Simulation summary

According to ωB97M-V/C-PCM//B3LYP-D4, the aqueous cleavage of the Si-O bond of SiF3-OSi(CH3)3 (a cluster model of a silylated oxide or low-k film) by water (3 further explicit waters, in pure water, associative path) (remark: this method missed its lab check) has a ΔG(separated reactants → reactant complex) at 25 °C of 34.1 kJ/mol, a ΔG of the first intermediate (adduct) vs. separated reactants at 25 °C of 31.0 kJ/mol, a second-intermediate free energy referenced to the free reactants (adduct, 25 °C) of 43.7 kJ/mol, a Gibbs energy of the third reaction intermediate (adduct) minus the summed Gibbs energies of the individual reactants at 25 °C of 33.6 kJ/mol and a Gibbs free energy of the fourth transition state (Si-O bond cleavage) relative to the separated reactants at 25 °C of 46.6 kJ/mol.

According to LC-ωPBE-D3(BJ)/SMD//B3LYP-D4, the aqueous-phase reaction of H2O with Si(SiH3)F2-SiH3 (Si cluster model) that breaks the Si-Si bond (in neat water with 4 additional explicit waters, associative route) (remark: this method missed its lab check) has a ΔG(separated reactants → reactant complex) at 25 °C of 26.5 kJ/mol, a ΔG_TS1 referenced to the separate reactants (Si–O bond making and H transfer, T = 25 °C) of 37.4 kJ/mol, a ΔG_IM relative to the sum of the isolated reactants (adduct intermediate, T = 25 °C) of 26.0 kJ/mol, a free energy of the second transition state (Si–Si bond breaking with hydrogen transfer) with respect to the isolated reactants at 25 °C of 89.7 kJ/mol and a G(product complex) − G(separated reactants) at 25 °C of -93.3 kJ/mol.

According to PBE0-D3(BJ)/SMD//B3LYP-D4, the cleavage of the Al–N bond by HF in water for the AlCl2(H2O)-NH2 cluster model of AlN (plus 3 explicit H2O, etchant conc. 1 M, route beginning with attachment of the incoming group to the metal) (remark: this method missed its lab check; includes the metal's uptake of water; the metal may hold too few waters) has a ΔG(separated reactants → reactant complex) at 25 °C of -11.6 kJ/mol, a ΔG‡(TS1) vs. separated reactants (Al–F formation, 25 °C) of 39.5 kJ/mol, a G_rel of the intermediate after coordination of a new non-water ligand to the metal and before bond cleavage (25 °C, reference: separated reactants) of -34.3 kJ/mol, a ΔG‡ of the second TS (Al–N scission with H transfer, 25 °C) measured from the separated reactants of 20.4 kJ/mol and a G(product complex) − G(separated reactants) at 25 °C of -44.4 kJ/mol.

According to r2SCAN-D4/SMD//B3LYP-D4, the aqueous cleavage of the Si-C bond of SiF3-C6H5 (a cluster model of a low-k film, as made or after a plasma) by acid hydrolysis with H3O⁺ (3 further explicit waters, etchant at 1 mol/L, associative path) (remark: this method missed its lab check; probably too high, as the hydronium must stay beside the bond) has a ΔG(separated reactants → reactant complex) at 25 °C of 31.8 kJ/mol, a ΔG‡(TS1) vs. separated reactants (Si–O formation, 25 °C) of 58.8 kJ/mol, a ΔG_IM relative to the sum of the isolated reactants (adduct intermediate, T = 25 °C) of 54.8 kJ/mol, a TS2 free energy relative to the reactants at infinite separation (Si-C breaking, transfer of 2 H, T = 25 °C) of 125.7 kJ/mol and a G(product complex) − G(separated reactants) at 25 °C of -51.9 kJ/mol.

According to ωB97M-V/C-PCM//B3LYP-D4, the oxidation of the Si–H bond of SiH3-H in aqueous H2O2/NH3 solution (stepwise oxidation mechanism, with 3 additional explicit waters, etchant as a preformed complex at 1 M) (remark: this method missed its lab check) has a ΔG(separated reactants → reactant complex) at 25 °C of 30.8 kJ/mol, a ΔG‡(TS1) vs. separated reactants (Si–O formation, 25 °C) of 63.0 kJ/mol, a ΔG_IM relative to the sum of the isolated reactants (adduct intermediate, T = 25 °C) of 57.9 kJ/mol, a ΔG(TS2) vs. separated reactants (O–H formation, Si–H and O–O scission, H transfer, 25 °C) of 114.5 kJ/mol and a G(product complex) − G(separated reactants) at 25 °C of -390.1 kJ/mol.

According to ωB97M-V/C-PCM//B3LYP-D4, the splitting of the Si–Si bond of the SiGe model cluster Si(OH)3-Si(SiH3)2GeH3 in water with HF2⁻ as the etching species (1 M etchant, 3 more waters treated explicitly, associative channel) (remark: this method missed its lab check) has a ΔG(separated reactants → reactant complex) at 25 °C of 6.0 kJ/mol, a ΔG_TS1 referenced to the separate reactants (Si–F bond making and H transfer, T = 25 °C) of 38.5 kJ/mol, a ΔG of the first intermediate (adduct) vs. separated reactants at 25 °C of 23.2 kJ/mol, a ΔG_TS2 (Si-Si breaking, T = 25 °C, relative to the free reactants) of 29.8 kJ/mol, a relative Gibbs energy ΔG of INT2 (bond cleaved, incoming group bound to the central atom, 25 °C, separated reactants as zero) of -3.6 kJ/mol and a ΔG(TS3, H transfer) vs. separated reactants at 25 °C of 14.5 kJ/mol.

At the PBE0-D3(BJ)/SMD//B3LYP-D4 level, the aqueous cleavage of the Mo-N bond of MoO2(OH)-NHMoO2OH (a cluster model of the oxidised surface of a nitride of Mo) by H3PO4 (3 further explicit waters, etchant at 1 mol/L, a path on which the metal first binds the new group) (remark: this method missed its lab check; includes the metal's uptake of water; the metal may hold too few waters; forms with a further bridge, which can be much lower, were left out) shows a ΔG(separated reactants → reactant complex) at 25 °C of -0.1 kJ/mol, a ΔG‡(TS1) vs. separated reactants (Mo–O formation, 25 °C) of -1.7 kJ/mol, a G(first intermediate) − G(separated reactants) at 25 °C (intermediate with the bond intact and a new non-water group on the metal) of -11.6 kJ/mol, a Gibbs free energy of the second intermediate (bond intact, new non-water ligand on the metal) relative to the separated reactants at 25 °C of -37.5 kJ/mol and a G(product complex) − G(separated reactants) at 25 °C of -69.6 kJ/mol.

At the LC-ωPBE-D3(BJ)/SMD//B3LYP-D4 level, the cleavage of the Zr–O bond by HCl in water for the Zr(OH)F2-OZr(OH)3 cluster model of ZrO2 (microsolvated by 3 additional H2O, c(preassociated etchant) = 1 mol/L, entering ligand first adds to the metal center) (remark: this method missed its lab check; includes the metal's uptake of water; the metal may hold too few waters; forms with a further bridge, which can be much lower, were left out) shows a ΔG(separated reactants → reactant complex) at 25 °C of -100.6 kJ/mol, a ΔG‡(TS1) vs. separated reactants (Zr–Cl formation, 25 °C) of -86.6 kJ/mol, a G_rel of the intermediate after coordination of a new non-water ligand to the metal and before bond cleavage (25 °C, reference: separated reactants) of -129.5 kJ/mol, a G(TS2) − G(separated reactants) for the Zr–O bond-breaking step at 25 °C of -75.5 kJ/mol and a G(product complex) − G(separated reactants) at 25 °C of -92.3 kJ/mol.

According to PBE0-D3(BJ)/SMD//B3LYP-D4, the aqueous cleavage of the Si-C bond of Si(OH)2F-CH3 (a cluster model of a low-k organosilicate) by F⁻ with NH4⁺ (3 further explicit waters, etchant at 1 mol/L, its parts already together, associative path) (remark: this method missed its lab check) has a ΔG(separated reactants → reactant complex) at 25 °C of 5.1 kJ/mol, a ΔG‡(TS1) vs. separated reactants (Si–F formation, 25 °C) of 37.1 kJ/mol, a ΔG_IM relative to the sum of the isolated reactants (adduct intermediate, T = 25 °C) of 24.0 kJ/mol, a Gibbs free energy of TS2 (Si–C bond cleavage with H transfer) relative to the separated reactants at 25 °C of 164.6 kJ/mol and a G(product complex) − G(separated reactants) at 25 °C of -75.5 kJ/mol.

At the ωB97M-V/C-PCM//B3LYP-D4 level, the aqueous cleavage of the Si-O bond of Si(OH)2-O in the ring Si(OH)2O(SiH2O)3 (a cluster model of SiO2) by HF with H3PO4 (reactants plus 3 explicit H2O, preformed etchant complex conc. 1 M, associative mechanism) (remark: this method missed its lab check) shows a ΔG(separated reactants → reactant complex) at 25 °C of 31.2 kJ/mol, a ΔG_TS1 referenced to the separate reactants (Si–F bond making and H transfer, T = 25 °C) of 65.5 kJ/mol, a ΔG_IM relative to the sum of the isolated reactants (adduct intermediate, T = 25 °C) of 52.0 kJ/mol and a G(product complex) − G(separated reactants) at 25 °C of 14.2 kJ/mol.

At the ωB97M-V/SMD//B3LYP-D4 level, the aqueous oxidation of the Si-Si bond of SiH(OH)2-SiH3 (a silicon cluster model) by peracetic acid with HF (stepwise oxidation mechanism, with 3 additional explicit waters, etchant as a preformed complex at 1 M) (remark: this method missed its lab check) shows a ΔG(separated reactants → reactant complex) at 25 °C of 14.2 kJ/mol, a ΔG of the first intermediate (adduct) vs. separated reactants at 25 °C of 62.7 kJ/mol, a second-intermediate free energy referenced to the free reactants (adduct, 25 °C) of 35.5 kJ/mol, a Gibbs energy of the third transition state relative to the separated reactants (2 Si-O bonds form, Si-Si breaks and O-O breaks, 25 °C) of 69.9 kJ/mol and a G(product complex) − G(separated reactants) at 25 °C of -535.8 kJ/mol.

At the ωB97M-V/SMD//B3LYP-D4 level, the aqueous cleavage of the In-As bond of In(OH)2(H2O)-AsH2 (a cluster model of InAs) by water (6 further explicit waters, in pure water, hydrolysis) (remark: this method missed its lab check; includes the metal's uptake of water; the metal may hold too few waters) shows a ΔG(separated reactants → reactant complex) at 25 °C of -17.2 kJ/mol, a TS1 free energy relative to the separate reactants at 25 °C (2 H transfers) of 87.8 kJ/mol, a Gibbs free energy of the intermediate (bond intact, no new ligand other than water on the metal) relative to the separated reactants at 25 °C of 24.3 kJ/mol, a G(TS2) − G(separated reactants) for the In–As bond-breaking step at 25 °C of 30.0 kJ/mol and a G(product complex) − G(separated reactants) at 25 °C of 24.9 kJ/mol.

At the ωB97M-V/C-PCM//B3LYP-D4 level, the cleavage of the Si–O bond by H3PO4 in water for the SiF3-OSi(OH)3 cluster model of SiO2 (no extra explicit waters, [etchant] = 1 mol/L, by an associative mechanism) (remark: this method missed its lab check) shows a ΔG(separated reactants → reactant complex) at 25 °C of 8.5 kJ/mol, a ΔG‡(TS1) vs. separated reactants (Si–O formation, 25 °C) of 16.8 kJ/mol, a ΔG of the first intermediate (adduct) vs. separated reactants at 25 °C of 10.6 kJ/mol, a second-intermediate free energy referenced to the free reactants (adduct, 25 °C) of 48.0 kJ/mol, a Gibbs free energy of TS3 (Si-O bond cleavage) relative to the separated reactants at 25 °C of 59.6 kJ/mol and a G(product complex) − G(separated reactants) at 25 °C of 38.7 kJ/mol.

According to ωB97M-V/C-PCM//B3LYP-D4, the cleavage of the In–N bond by H3PO4 in water for the In(OH)2(H2O)-NHIn(OH)2(H2O) cluster model of InN (plus 3 explicit H2O, etchant conc. 1 M, route beginning with attachment of the incoming group to the metal) (remark: this method missed its lab check; includes the metal's uptake of water; the metal may hold too few waters; forms with a further bridge, which can be much lower, were left out) has a ΔG(separated reactants → reactant complex) at 25 °C of -83.9 kJ/mol, a ΔG‡(TS1) vs. separated reactants (In–O formation, 25 °C) of -84.4 kJ/mol, a G_rel of the intermediate after coordination of a new non-water ligand to the metal and before bond cleavage (25 °C, reference: separated reactants) of -127.3 kJ/mol, a ΔG‡ of the second TS (In–N scission with H transfer, 25 °C) measured from the separated reactants of -44.5 kJ/mol and a G(product complex) − G(separated reactants) at 25 °C of -141.2 kJ/mol.

At the LC-ωPBE-D3(BJ)/SMD//B3LYP-D4 level, the aqueous cleavage of the Si-N bond of Si(NHSiH3)F2-NHSiH3 (a cluster model of silicon nitride) by HF with HCl (3 further explicit waters, etchant at 1 mol/L, its parts already together, associative path) (remark: this method missed its lab check) shows a ΔG(separated reactants → reactant complex) at 25 °C of 28.3 kJ/mol, a ΔG_TS1 referenced to the separate reactants (Si–F bond making and H transfer, T = 25 °C) of 44.3 kJ/mol, a ΔG of the first intermediate (adduct) vs. separated reactants at 25 °C of -11.8 kJ/mol, a second-intermediate free energy referenced to the free reactants (adduct, 25 °C) of -11.5 kJ/mol, a G_rel of the 2nd TS (2 H transfers, T = 25 °C, zero at isolated reactants) of 0.1 kJ/mol and a Gibbs energy of the third reaction intermediate (adduct) minus the summed Gibbs energies of the individual reactants at 25 °C of -11.3 kJ/mol.

At the LC-ωPBE-D3(BJ)/SMD//B3LYP-D4 level, the aqueous wet-etch step in which HF breaks the Si-Br bond of Si(SiH3)3-Br (a cluster model for silicon previously etched with a halogen) (1 M etchant, 4 more waters treated explicitly, associative channel) (remark: this method missed its lab check) shows a ΔG(separated reactants → reactant complex) at 25 °C of 32.6 kJ/mol, a ΔG_IM relative to the sum of the isolated reactants (adduct intermediate, T = 25 °C) of 3.0 kJ/mol and a G(product complex) − G(separated reactants) at 25 °C of -17.5 kJ/mol.

At the DLPNO-CCSD(T)/CBS//B3LYP-D4 plus ωB97M-V/SMD solvation level, the aqueous reaction of HF with Hf(OH)3-NH2 (a model cluster for the oxidised surface of hafnium nitride) that breaks the Hf–N bond (plus 3 explicit H2O, etchant conc. 1 M, route beginning with attachment of the incoming group to the metal) (remark: this method missed its lab check; includes the metal's uptake of water; the metal may hold too few waters) shows a ΔG(separated reactants → reactant complex) at 25 °C of -120.8 kJ/mol, a ΔG‡(TS1) vs. separated reactants (Hf–F formation, 25 °C) of -77.9 kJ/mol, a G_rel of the intermediate after coordination of a new non-water ligand to the metal and before bond cleavage (25 °C, reference: separated reactants) of -164.9 kJ/mol, a G(TS2) − G(separated reactants) for the Hf–N bond-breaking step at 25 °C of -110.4 kJ/mol and a G(product complex) − G(separated reactants) at 25 °C of -153.8 kJ/mol.

At the PBE0-D3(BJ)/SMD//B3LYP-D4 level, the aqueous cleavage of the Zn-O bond of Zn(OH)(H2O)2-OGa(OH)2(H2O) (a cluster model of an oxide of In, Ga, Zn or Sn, such as IGZO or ITO) by oxalic acid (plus 3 explicit H2O, etchant conc. 1 M, route beginning with attachment of the incoming group to the metal) (remark: this method missed its lab check; includes the metal's uptake of water; the metal may hold too few waters; forms with a further bridge, which can be much lower, were left out) shows a ΔG(separated reactants → reactant complex) at 25 °C of -62.0 kJ/mol, a Gibbs free energy of TS2 (Zn–O bond formation) relative to the separated reactants at 25 °C of -50.2 kJ/mol, a Gibbs free energy of the second intermediate (bond intact, new non-water ligand on the metal) relative to the separated reactants at 25 °C of -71.0 kJ/mol and a Gibbs free energy of TS3 (Zn-O bond cleavage) relative to the separated reactants at 25 °C of -45.7 kJ/mol.

At the ωB97M-V/SMD//B3LYP-D4 level, rupture of the Sc-N linkage in the ScCl2(H2O)-NHSc(OH)2(H2O) cluster (a model of ScN) by H2O2 with its O-O bond intact, in water (plus 3 explicit H2O, etchant conc. 1 M, route beginning with attachment of the incoming group to the metal) (remark: this method missed its lab check; includes the metal's uptake of water; the metal may hold too few waters; forms with a further bridge, which can be much lower, were left out) shows a ΔG(separated reactants → reactant complex) at 25 °C of -86.0 kJ/mol, a ΔG‡(TS1) vs. separated reactants (Sc–O formation, 25 °C) of -71.9 kJ/mol, a G(first intermediate) − G(separated reactants) at 25 °C (intermediate with the bond intact and a new non-water group on the metal) of -104.0 kJ/mol, a Gibbs free energy of the second intermediate (bond intact, new non-water ligand on the metal) relative to the separated reactants at 25 °C of -112.3 kJ/mol and a G(product complex) − G(separated reactants) at 25 °C of -175.8 kJ/mol.

At the ωB97M-V/C-PCM//B3LYP-D4 level, the aqueous oxidation of the Ge-Ge bond of GeH(GeH3)2-GeH3 (a cluster model of germanium) by ClO⁻ (3 further explicit waters, etchant at 1 mol/L, one-step oxidation) (remark: this method missed its lab check) shows a ΔG(separated reactants → reactant complex) at 25 °C of 40.5 kJ/mol, a Gibbs energy of the transition state relative to the separated reactants (2 Ge-O bonds form, Ge-Ge breaks and O-Cl breaks, 25 °C) of 117.7 kJ/mol and a G(product complex) − G(separated reactants) at 25 °C of -291.2 kJ/mol.

According to PBE0-D3(BJ)/SMD//B3LYP-D4, HF2⁻ attack on a ScF2(H2O)-OSc(OH)2(H2O) cluster representing Sc2O3 with Sc–O bond rupture in aqueous medium (plus 3 explicit H2O, etchant conc. 1 M, route beginning with attachment of the incoming group to the metal) (remark: this method missed its lab check; includes the metal's uptake of water; the metal may hold too few waters; forms with a further bridge, which can be much lower, were left out) has a ΔG(separated reactants → reactant complex) at 25 °C of -76.7 kJ/mol, a ΔG‡(TS1) vs. separated reactants (Sc–F formation, 25 °C) of -41.8 kJ/mol, a G(first intermediate) − G(separated reactants) at 25 °C (intermediate with the bond intact and a new non-water group on the metal) of -98.9 kJ/mol, a Gibbs free energy of TS2 (Sc–F bond formation) relative to the separated reactants at 25 °C of -75.8 kJ/mol, a Gibbs free energy of the second intermediate (bond intact, new non-water ligand on the metal) relative to the separated reactants at 25 °C of -112.4 kJ/mol and a ΔG‡ of TS3 (step with 2 H transfers) with respect to the separated reactants at 25 °C of -84.9 kJ/mol.

At the PBE0-D3(BJ)/SMD//B3LYP-D4 level, the aqueous cleavage of the Hf-N bond of Hf(NH2)3-NHHf(NH2)3 (a cluster model of a nitrogen-rich nitride of Hf) by OH⁻ (hydrolysis reaction, 3 additional explicit waters, etchant concentration 1 mol/L) (remark: this method missed its lab check; includes the metal's uptake of water; the metal may hold too few waters; forms with a further bridge, which can be much lower, were left out) shows a ΔG(separated reactants → reactant complex) at 25 °C of -306.1 kJ/mol and a Gibbs energy of activation Δ‡G from separated reactants (hafnium–nitrogen bond cleavage, T = 25 °C) of -258.0 kJ/mol.

According to ωB97M-V/SMD//B3LYP-D4, the Si-Br cleavage reaction between the HF2⁻ anion and halogen-etched silicon in aqueous media (cluster model: Si(SiH3)3-Br) (1 M etchant, 6 more waters treated explicitly, associative channel) (remark: this method missed its lab check) has a ΔG(separated reactants → reactant complex) at 25 °C of 17.9 kJ/mol, a ΔG‡(TS1) vs. separated reactants (Si–F formation, 25 °C) of 20.9 kJ/mol, a ΔG_IM relative to the sum of the isolated reactants (adduct intermediate, T = 25 °C) of -13.4 kJ/mol and a G(product complex) − G(separated reactants) at 25 °C of -21.5 kJ/mol.

At the LC-ωPBE-D3(BJ)/SMD//B3LYP-D4 level, Si-O bond breaking by H2O2(aq), without O-O scission, in SiO2 modeled as a SiF3-OSiH3 cluster (1 M etchant, 3 more waters treated explicitly, associative channel) (remark: this method missed its lab check) shows a ΔG(separated reactants → reactant complex) at 25 °C of 33.8 kJ/mol, a ΔG‡(TS1) vs. separated reactants (Si–O formation, 25 °C) of 40.1 kJ/mol, a ΔG of the first intermediate (adduct) vs. separated reactants at 25 °C of 16.3 kJ/mol, a G(TS2) − G(separated reactants) for H transfer at 25 °C of 28.8 kJ/mol, a second-intermediate free energy referenced to the free reactants (adduct, 25 °C) of 19.9 kJ/mol and a ΔG‡ of TS3 for Si–O formation with H transfer at 25 °C, measured from the separated reactants of 55.4 kJ/mol.